Calculated properties

When chlorine incorporated in place of oxygen in an amorphous oxide of In, Ga and Zn in the atomic ratio 2:1:2 (Fermi level at the CB minimum, reservoirs ½Cl$_2$ and ½O$_2$) is calculated with HISS (remark: a learned potential made the glass; not checked against measurements), the root-mean-square deviation of the formation energy from its site average, charge +1 is 0.42 eV.